DFT results

At the transition-state theory on HSE06-D3(BJ)//r2SCAN+rVV10 level, AsH3 adsorbed on amorphous SiO2 with 4.1 OH/nm² (1.45 nm² supercell, gas pressure 10 Pa) (remark: not checked against measurements; one patch of a glass that a learned potential made; the slab has a lower form) shows a log10 of the equilibrium fractional coverage by the intact molecule, ignoring reactions (250 °C) of -6.2.